the gas-phase reaction SnMe3I → SnMe3 + I was studied in PBE0-D3(BJ), where its Sn-I distance to the leaving ligand in the reactant equals 2.715 Å, its total Wiberg-Mayer bond order to the leaving ligand equals 0.88, its relaxed force constant of the bond that breaks equals 139 N/m, its Bader charge on the leaving ligand in the reactant equals -0.51 e and its electronic dissociation energy to unrelaxed fragments equals 336 kJ/mol.